| crystal | space group | system | method | result |
|---|---|---|---|---|
| C3Y5 | R-3m | - | r2SCAN+rVV10 | mass density 4.62 g/cm^3; signed distance to the hull of all other phases (positive above) 14 meV per atom; E_coh per atom 6.03 eV atom⁻¹; N(E_F) 0.35 per eV per atom |
| CMo2Si3Ti3 | P63/mcm | - | r2SCAN, quasi-harmonic to first order | mean linear thermal expansion coefficient at 300 K from r2SCAN 6.7 ppm/K; r²SCAN mean coefficient of linear thermal expansion (CLTE) between 300 and 1000 K 7.6 ppm/K; Grüneisen γ (300 K, r²SCAN) 1.55; isochoric temperature derivative of pressure at 300 K from r2SCAN 4.00 MPa/K; r2SCAN a-axis CTE at 300 K 5.0 ppm/K; coefficient of thermal expansion α_b in the b direction at 300 K calculated with r2SCAN 5.0 ppm/K |
| LiP2Pa | I41/amd | - | r²SCAN | electronic dielectric constant 14.47 |
| As2I2Sb2Se5 | C2 | - | r2SCAN+rVV10 | magnetization M 0.0 μ_B/atom |
| NdAgTe2 | P21212 | temperature: 300 | r²SCAN | lattice thermal conductivity along the most conductive direction at 300 K (BTE, r2SCAN) 0.65 W/m·K; direction-averaged phonon thermal conductivity of the isotopically pure crystal at 300 K from the Boltzmann transport equation with r2SCAN 0.64 W/m·K; proportion of heat-carrying phonon scattering due to four-phonon interactions in an r2SCAN BTE calculation at 300 K 13 %; phonon mean free path at 50% cumulative lattice thermal conductivity at 300 K (BTE, r2SCAN) 30.0 nm; κ_ph,a (300 K, r2SCAN BTE) 0.63 W/m·K; lattice contribution to the thermal conductivity along b at 300 K (Boltzmann transport, r2SCAN meta-GGA) 0.65 W/m·K |
| Cs2P2Si | Ibam | - | DD-r2SCANH with spin-orbit coupling | computed energy gap 2.6 eV |
| BaPdH3 | Pm-3m | temperature: 300 | PET-OMAD, anharmonic (SCPH), at 300 K, on a structure that the potential relaxed and DFT didn't | V(300 K) from SCPH with an ML potential 12.53 Å^3/atom |
| KLiNa2O8S2 | P3 | - | r²SCAN | mass density 2.69 g/cm^3; signed distance to the hull of all other phases (positive above) 10 meV per atom; E_coh per atom 4.38 eV atom⁻¹ |